HSE06 run on TlMnInF₆ [No. 163] finished: calculated Eg^dir = 4.45 eV, calculated electronic band gap Eg with SOC included = 4.21 eV
HSE06 run on RbBC₄N₄ [No. 88] finished: calculated Eg^dir = 7.91 eV, calculated electronic band gap Eg with SOC included = 7.87 eV